DFT results

vanadium sesquioxide (P-1) was studied in HSE06, where its ion-clamped dielectric constant equals 5.52, its refr. index equals 2.35, its Δn equals 0.141, its below-gap reflectance equals 0.162 and its α_el equals 7.45 Å³ per formula unit.
SrCaAuSb (F-43m) was studied in HSE06, where its ion-clamped dielectric constant equals 23.5, its refr. index equals 4.85, its Δn equals 0.000, its below-gap reflectance equals 0.433 and its α_el equals 23.5 Å³ per formula unit.
Ba₃S₈V₂ (R-3m) was studied in r2SCAN and r2SCAN+rVV10 (remark: has imaginary modes), where its ion-clamped dielectric constant equals 6.38, its refr. index equals 2.53, its Δn equals 0.155, its below-gap reflectance equals 0.187, its α_el equals 51.4 Å³ per formula unit and its wavenumber of the highest-lying longitudinal polar phonon equals 554 cm⁻¹.
trirutile Cr₂MoO₆ was studied in HSE06, where its ion-clamped dielectric constant equals 6.50, its refr. index equals 2.55, its Δn equals 0.156, its below-gap reflectance equals 0.191 and its α_el equals 14.4 Å³ per formula unit.
CdC₄N₂H₄Cl₂ (C2/m) was studied in HSE06, where its ion-clamped dielectric constant equals 3.03, its refr. index equals 1.74, its Δn equals 0.166, its below-gap reflectance equals 0.073 and its α_el equals 15.8 Å³ per formula unit.
Ba₃Cl₃F₆In (P6₃/m) was studied in r2SCAN, where its ion-clamped dielectric constant equals 2.71, its ε_ion equals 5.92, its refr. index equals 1.65, its Δn equals 0.037, its below-gap reflectance equals 0.060 and its α_el equals 22.9 Å³ per formula unit.
Within HSE06, SSe₃Zn₄ (P-43m) is found to have an ion-clamped dielectric constant of 5.81, a refr. index of 2.41, a Δn of 0.000, a below-gap reflectance of 0.171 and an α_el of 25.8 Å³ per formula unit.
Within r2SCAN, CF₂N₂Sr₂ (P-3m1) is found to have an ion-clamped dielectric constant of 2.55, an ε_ion of 4.14, a refr. index of 1.60, a Δn of 0.180, a below-gap reflectance of 0.053 and an α_el of 9.55 Å³ per formula unit.